Simulation summary

With r2SCAN+rVV10, we obtain for the reaction O-H* + SiMe(NMe2)3 → O-SiMe(NMe2)2* + HNMe2 (first ligand exchange) on OH-terminated amorphous SiO₂ (4.1 OH nm⁻²) (1.45 nm² supercell) (remark: one patch of a glass that a learned potential made) a newly formed Si–O bond distance in the final state of 1.64 Å.